Computed values

When MgIn8Sn2 in P4/mmm, No. 123 is calculated with r2SCAN meta-GGA, the electrons per atom (filled shells, Sn 5p) is 2.3 and the band centre from the Fermi level (filled shells, Sn 5p) is -3.24 eV.
When Ba3CeTh2N6 in C2/m, No. 12 is calculated with r2SCAN meta-GGA, the electrons per atom (filled shells, Th 6d) is 1.9, the band centre from the valence band top (filled shells, Th 6d) is -2.02 eV, the electrons per atom (filled shells, Th 5f) is 0.6, the band centre from the valence band top (filled shells, Th 5f) is -1.19 eV, the electrons per atom (filled shells, N 2p) is 4.2 and the band centre from the valence band top (filled shells, N 2p) is -1.42 eV.
We ran r2SCAN+rVV10 on MnH2Se2 in C2/m, No. 12 and found that its electrons per atom (filled shells, Mn 3d) is 5.3, its band centre from the Fermi level (filled shells, Mn 3d) is -3.86 eV, its electrons per atom (filled shells, H 1s) is 1.0, its band centre from the Fermi level (filled shells, H 1s) is -5.77 eV, its electrons per atom (filled shells, Se 4p) is 4.5 and its band centre from the Fermi level (filled shells, Se 4p) is -3.30 eV.
We ran r2SCAN meta-GGA on Sr2CeOsO6 in P2_1/c, No. 14 and found that its electrons per atom (filled shells, Ce 5d) is 1.6, its band centre from the valence band top (filled shells, Ce 5d) is -5.18 eV, its electrons per atom (filled shells, Ce 4f) is 1.0, its band centre from the valence band top (filled shells, Ce 4f) is -2.81 eV, its electrons per atom (filled shells, Os 5d) is 5.5 and its band centre from the valence band top (filled shells, Os 5d) is -4.31 eV.
When Ba2PbZrO6 in Fm-3m, No. 225 is calculated with r2SCAN meta-GGA, the electrons per atom (filled shells, Zr 4d) is 1.9, the band centre from the valence band top (filled shells, Zr 4d) is -2.58 eV, the electrons per atom (filled shells, O 2p) is 5.1 and the band centre from the valence band top (filled shells, O 2p) is -1.50 eV.
We ran r2SCAN+rVV10 on CsLi2Br3 in Immm, No. 71 and found that its electrons per atom (filled shells, Cs 5p) is 6.0, its band centre from the valence band top (filled shells, Cs 5p) is -6.68 eV, its electrons per atom (filled shells, Br 4p) is 5.8 and its band centre from the valence band top (filled shells, Br 4p) is -1.25 eV.
When NdGa6 in P4/nbm is calculated with r2SCAN meta-GGA, the electrons per atom (filled shells, Nd 5d) is 2.3, the band centre from the Fermi level (filled shells, Nd 5d) is -2.52 eV, the electrons per atom (filled shells, Ga 4s) is 1.0, the band centre from the Fermi level (filled shells, Ga 4s) is -6.68 eV, the electrons per atom (filled shells, Ga 4p) is 2.0 and the band centre from the Fermi level (filled shells, Ga 4p) is -3.75 eV.
When Ag3Br4 in I41/amd is calculated with r2SCAN+rVV10, the electrons per atom (filled shells, Ag 4d) is 9.8, the band centre from the Fermi level (filled shells, Ag 4d) is -2.81 eV, the electrons per atom (filled shells, Br 4p) is 5.5 and the band centre from the Fermi level (filled shells, Br 4p) is -2.70 eV.